Within r2SCAN+rVV10, S_1 on Cu(110) is found to have a d(ad–Cu), shortest, most stable site of 2.35 Å, an adsorption height at the most stable site, measured from the clean surface's topmost atom of 1.07 Å, a Bader charge at the most stable site of -0.76 e and a Hirshfeld spin moment (absolute value) of the adsorbed atom at its global-minimum adsorption site of 0.00 Bohr magnetons.